Calculated properties

compound & system & functional & remark & result \\
\hline
CH3 adsorbed on Al/Rh-terminated RhAl(110) precovered with 5.9 Cl per nm² & 1.01 nm² cell & rev-vdW-DF2 & - & smallest bond length between C of the adsorbate and Rh of the surface 2.19 Å; intra-adsorbate C–H bond length 1.10 Å \\
Si$_2$H$_6$* → 2 SiH$_3$* on Br-precovered Mo(110) (3.6 Br/nm²) & slab cell with a surface area of 1.12 nm² & optB88-vdW//rev-vdW-DF2 & the same calculation in rev-vdW-DF2 missed its lab check on clean surfaces' barriers; an adsorbate has partly split; it may split as it lands; the barrier may be far too high, as the path may not begin at the reactant's lowest pose; only an estimate, as no saddle converged & energy barrier for the surface reaction from the adsorbed initial state 0.38 eV \\